Computed values

Compound & Space group & Functional & Remark & Shear modulus (Hill average) [GPa] & Young's modulus (Hill average) [GPa] & Poisson's ratio (Hill average) & Longitudinal speed of sound in a polycrystal [km/s] & Transverse speed of sound in a polycrystal [km/s] & Elastic Debye temperature [K] \\
\hline
NaS & Cmce, no. 64 & SevenNet-0 (machine-learned potential) & doubtful: it relaxed to a cell whose proportions differ from the given one's by over 8% & 6.24 & 16.87 & 0.351 & 3.793 & 1.816 & 210.3 \\